Computed values

ZnO, sodium dopant on a zinc site, charge -1, C3v symmetry, atom: the defect's Na, with 4 O as neighbours; r2SCAN; single-atom (Einstein) wavenumber (stiffest axis, with all other atoms held) 291 cm-1; single-atom (Einstein) wavenumber (middle axis, with all other atoms held) 290 cm-1; single-atom (Einstein) wavenumber (softest axis, with all other atoms held) 275 cm-1
AlN, yttrium dopant on an aluminum site complexed with a silicon dopant on an aluminum site, charge +1, C1 symmetry, atom: the defect's Si, with 4 N as neighbours; PBEsol at r²SCAN's lattice; single-atom (Einstein) wavenumber (stiffest axis, with all other atoms held) 577 cm-1
wurtzite GaN (P63mc), F on N's site next to Zn on Ga's site, charge +1, Cs symmetry, atom: the defect's F, with 3 Ga and 1 Zn as neighbours; RPBE at r²SCAN's lattice; single-atom (Einstein) wavenumber (stiffest axis, with all other atoms held) 275 cm-1
CuAu-I ordered InGaAs2 (P-4m2), Si on Ga's site next to a vacancy of In, In and Ga in alternate (001) planes (the real alloy is mostly random), charge 0, C1 symmetry, atom: the defect's Si, with 4 As as neighbours; r2SCAN (remark: a nearby empty level may soften the modes too much); single-atom (Einstein) wavenumber (stiffest axis, with all other atoms held) 326 cm-1; single-atom (Einstein) wavenumber (middle axis, with all other atoms held) 313 cm-1; single-atom (Einstein) wavenumber (softest axis, with all other atoms held) 306 cm-1